crystal & symmetry & system & functional & remark & result \\
\hline
Bi₂RuFeO₆ & R3 & +2% biaxial strain in the (0001) plane & PBE & doubtful & strain energy Es 6.639 meV/atom; average in-plane stress (σxx + σyy)/2 (tensile > 0) 4.236 GPa \\
orthorhombic NiGe & Pnma & +1.6% biaxial strain in the (001) plane & PET-OMAD-S (machine-learned potential) & - & strain energy Es 4.315 meV/atom; average in-plane stress (σxx + σyy)/2 (tensile > 0) 3.185 GPa \\
GeBiSbTe4 & C2/m & -2.4% biaxial strain in the (001) plane & PBEsol & - & strain energy Es 7.481 meV/atom; average in-plane stress (σxx + σyy)/2 (tensile > 0) -1.286 GPa \\
wurtzite indium(III) arsenide & - & +2% biaxial strain in the (0001) plane & PBEsol & - & strain energy Es 7.387 meV/atom; average in-plane stress (σxx + σyy)/2 (tensile > 0) 2.159 GPa \\
NbZr2O6 & P-3m1 & +2.4% biaxial strain in the (0001) plane & r2SCAN & - & strain energy Es 10.56 meV/atom; average in-plane stress (σxx + σyy)/2 (tensile > 0) 6.499 GPa \\
ordered Mg₀.₅Zn₀.₅O & R3̄m & -1.2% biaxial strain in the (0001) plane & rigid-ion Morse (force field) & - & strain energy Es 3.185 meV/atom; average in-plane stress (σxx + σyy)/2 (tensile > 0) -4.674 GPa \\
NiFe & R3̄m & +1% biaxial strain in the (0001) plane & EAM (force field) & - & strain energy Es 2.436 meV/atom; average in-plane stress (σxx + σyy)/2 (tensile > 0) 3.522 GPa \\
PtPdSe2S2 & - & sheet, -0.8% biaxial strain in its plane & PBE & - & strain energy Es 1.719 meV/atom; average in-plane stress (tensile positive) -1.079 N/m \\
NaLiNb2O6 & R3 & +1.2% biaxial strain in the (0001) plane & PET-MAD-S 1.6 (machine-learned potential) & - & strain energy Es 2.092 meV/atom; average in-plane stress (σxx + σyy)/2 (tensile > 0) 2.345 GPa \\
Cr₆CdGe & Pm3̄ & +1.6% biaxial strain in the (001) plane & MACE-MPA-0 (machine-learned potential) & - & strain energy Es 5.391 meV/atom; average in-plane stress (σxx + σyy)/2 (tensile > 0) 4.060 GPa \\
ordered Sc₀.₇₅In₀.₂₅N & C2/m & +0.75% uniaxial strain along [001] & PET-OMat-S (machine-learned potential) & - & strain energy Es 0.647 meV/atom; stress along the uniaxial loading direction (positive for tension) 2.360 GPa \\
ZrTi₅N₆ & C2/m & -1% biaxial strain in the (001) plane & SevenNet-l3i5 (machine-learned potential) & - & strain energy Es 3.112 meV/atom; average in-plane stress (σxx + σyy)/2 (tensile > 0) -5.006 GPa \\
ordered Ga₀.₅Al₀.₅N & P3m1 & -3% biaxial strain in the (0001) plane & PBEsol & - & strain energy Es 29.39 meV/atom; average in-plane stress (σxx + σyy)/2 (tensile > 0) -14.92 GPa \\
anhydrous zinc sulfate & Pnma & -3% biaxial strain in the (100) plane & PBE & - & strain energy Es 8.147 meV/atom; average in-plane stress (σxx + σyy)/2 (tensile > 0) -3.406 GPa \\
Cd2HgS3 & Imm2 & -1.5% biaxial strain in the (001) plane & Stillinger-Weber (force field) & - & strain energy Es 3.849 meV/atom; average in-plane stress (σxx + σyy)/2 (tensile > 0) -1.676 GPa \\
rock salt indium(II) telluride & - & -0.5% biaxial strain in the (001) plane & SevenNet-0 (machine-learned potential) & - & strain energy Es 0.333 meV/atom; average in-plane stress (σxx + σyy)/2 (tensile > 0) -0.347 GPa \\